First-principles data

| crystal | space group | case | method | remark | result |
|---|---|---|---|---|---|
| Nb2Mo5W5 | P2/c | +1% biaxial strain in the (001) plane | HISS | - | D(E) averaged from about 0.4 eV below to about 0.4 eV above E_F 0.331 states/eV per atom; E(ε) − E(0) 5.842 meV per atom; avg. in-plane stress (+ = tension) 5.760 GPa |
| ScAuLiAl | F-43m | - | BEEF-vdW | without LO-TO splitting | top zone-centre optical mode 413 cm-1 |
| LaRhPdSbAs | P4/nmm | (001) plane strained biaxially by -4.5%, remaining dimensions unchanged | DFT-r2SCAN | - | mean nearest-neighbour distance 2.633 Å; smallest first-neighbour distance of arsenic 2.401 Å; maximum first-shell As–neighbour separation r_max 2.401 Å |
| Sb2Ga2SSe5 | P-3m1 | - | HSE12 | - | theoretical band gap 0.0 eV |
| PbSnO3 | R-3 | external pressure of 6 GPa | DFT-PBEsol | - | relative enthalpy ΔH vs. the Fd-3m polymorph -106.2 meV per atom |
| YSn2 | I41/amd | - | r²SCAN+SOC | - | D(E) averaged from about 0.2 eV below to about 0.2 eV above E_F 0.459 states/eV per atom |
| Ba3Cr2O8 | R-3m | +2.25% biaxial strain in the (10-10) plane, other dimensions held | DFT-r2SCAN | - | avg. in-plane stress (+ = tension) 3.557 GPa |
| CaInF6 | Fm-3m | -1.5% biaxial strain in the (001) plane | DFT-PBEsol | doubtful: the average over energy may be far from the value at the Fermi level itself, and can even change the other way | D(E) averaged from about 0.2 eV below to about 0.2 eV above E_F 1.709 states/eV per atom |
| InCuO | Cmme | - | DFT-PBEsol | doubtful | ΔH_f -0.5 eV atom⁻¹ |
| MnFe2Si3 | Cmmm | - | DFT-r2SCAN | - | ΔH_f -0.2 eV atom⁻¹ |
| Ge3SeTe2 | Pmmn | (100) biaxial strain, ε = -1% | MACE-MPA-0 (machine-learned potential) | - | E(ε) − E(0) 1.348 meV per atom; avg. in-plane stress (+ = tension) -0.834 GPa |
| FeO4 | I-42m | on the lattice of RuO4 | PET-OMat-S+D3(BJ) (machine-learned potential) | - | stiffness matrix element C11 -0.89 GPa; stiffness matrix element C12 -9.68 GPa; stiffness matrix element C13 9.05 GPa; stiffness matrix element C33 -26.97 GPa; stiffness matrix element C44 -2.42 GPa |
| Hf2TiMo9 | Immm | - | HSEsol | - | theoretical band gap 0.0 eV |
| SrBa2As2 | P-3m1 | - | DFT-HSE06 | - | theoretical band gap 1.0 eV |
| MoPd5 | Cmmm | - | DFT-r2SCAN | - | average volume per atom 15 Å^3/atom |
| MgCdZn4Se6 | P3m1 | -0.75% [1-100] uniaxial strain | DFT-r2SCAN | - | electron effective mass 0.13 m₀ |
| AgCNS | C2/c | (100) biaxial strain, ε = -1% | DFT-HSE06 | - | theoretical min. direct gap 3.805 eV |
| GaAl5P5Sb | P3m1 | - | PET-OMat-S (machine-learned potential) | without LO-TO splitting | top zone-centre optical mode 450 cm-1 |
| PbCd2Se2Te | P3m1 | - | DFT-HSE06 | doubtful: it includes the strain energy of another functional's geometry | ΔH_f -0.5 eV atom⁻¹ |
| FeCSi | C2/m | ferromagnetic | DFT-PBEsol | - | total magnetic moment per atom 0.1 μB per atom |
| Cd3HgS2Se2 | R3m | (11-20) biaxial strain, ε = +0.8% | DFT-HSE06 | - | theoretical min. direct gap 1.114 eV; E(ε) − E(0) 0.765 meV per atom; avg. in-plane stress (+ = tension) 0.688 GPa |
| Sr2YScAg4Zn4 | C2/m | [001], [010] shear strain component = +3.38% | DFT-HSE06 | - | D(E) averaged from about 0.4 eV below to about 0.4 eV above E_F 0.632 states/eV per atom; E(ε) − E(0) 0.724 meV per atom; shear stress component 0.278 GPa |
| PdAu | Fd-3m | - | SCAN | doubtful: it includes the strain energy of another functional's geometry | energy relative to the ordered R-3m structure -1.559 meV per atom |
| Hf2TiSiC4 | P3m1 | P3m1 configuration, 10% heteroatomic pairs | DFT-r2SCAN | - | average volume per atom 14 Å^3/atom |